Simulation summary

InGeI3 (space group Cmcm), (110) surface, 8.3 Å film by vdW-DF3-opt1 -> ionization potential 5.78 eV
In2TeSe (space group P-3m1), sheet, 2 layers by HSE12s -> electron affinity 4.40 eV
HfPtS2Se2 (space group P-3m1, No. 164), Hf_Pt^×, periodic cell with 24 atoms by HSEsol -> calculated widest gap near the Fermi level 0.915 eV, calculated gap between filled and empty levels 0.915 eV
RuAl2 (space group I4/mmm, No. 139), Ag_Ru, 1 in every 16 substituted by DFT (PBEsol) -> substitution energy 2.25 eV
Pt2PdZn4 (space group I4/mmm), Ag substituting for Zn, 1 in 16 by r2SCAN+SOC -> density of states within about 0.4 eV of the Fermi level 0.273 states/eV per atom
wurtz-kesterite Ag2FeSiS4 by HSE12s -> largest spin moment on one atom 3.523 μB
Sr2Cu4Ga3Sn (space group P-4m2, No. 115), V_Cu^× (site 3 of 3), 30-atom cell, chemical potentials of the pure elements by DFT (PBEsol) -> formation energy 0.54 eV
ScInZnN (space group Cmcm) by PET-MAD-S 1.6 (machine-learned potential) -> formation energy -0.74 eV per atom